{"formula": "Cs₂In₂Br₃F₃", "sg": "R3m", "case": "ε_biax = +3.6% in the (0001) plane", "xc": "GGA-PBE", "hole mass (harmonic mean over directions) [m_e]": 1.306}
{"formula": "GeTiO₄", "sg": "P6₃", "case": "lattice parameters set to GeSiO₄ values", "xc": "SCAN", "hole mass (harmonic mean over directions) [m_e]": 2.671}
{"formula": "Li₂TaNbO₆", "sg": "R3", "case": "under biaxial strain of +2.4% in the (0001) plane, other dimensions fixed", "xc": "r²SCAN", "hole mass (harmonic mean over directions) [m_e]": 2.001}
{"formula": "LuScSi₂O₇", "sg": "C2", "case": "ε_biax = +1.2% in the (100) plane", "xc": "GGA-PBE", "hole mass (harmonic mean over directions) [m_e]": 2.902}